Formula & Symmetry & System & Functional & Result \\
\hline
tetragonal Ga$_2$IrZn & No. 102 & temperature: 600, bands: hse06, carriers: holes, doping: 19 & phonons at Γ and the response to a field (r²SCAN) & ε$_s$ (AMSET input) 30.4; effective PO phonon energy ħω_PO 21 meV \\
Ca4HfN4 & P-1 & - & r2SCAN meta-GGA & bulk modulus K 95 GPa \\
rhombohedral La$_3$Mg$_2$O$_{14}$Sb$_3$ & No. 166 & - & r²SCAN with the gap of HSE06, with independent particles & imaginary part of the film's refractive index at 193 nm 0.34; real part of the film's complex refractive index at 193 nm 2.33 \\
triclinic BiF$_{16}$La$_2$Rb$_4$Sb & No. 1 & - & PBEsol, at 0 K, by one route & P$_{sp}$ 21.0 μC/cm² \\
Sm2Pt2O7 & Fd-3m & - & HSE06 hybrid DFT & formation energy -2.0 eV atom⁻¹ \\
orthorhombic BiFeO$_3$ (bismuth iron oxide) & No. 33 & - & r²SCAN+U & modulus of rigidity 43 GPa; Young's modulus E 107 GPa \\
PbSb & P63/mmc & - & r2SCAN meta-GGA & volumetric mass density 8.54 g/cm^3; cohesive energy per atom 2.63 eV atom⁻¹; electronic DOS g(E$_F$) 0.544 per eV per atom \\
orthorhombic As$_2$Se$_4$Si & No. 49 & - & rev-vdW-DF2 & formation energy -0.1 eV atom⁻¹ \\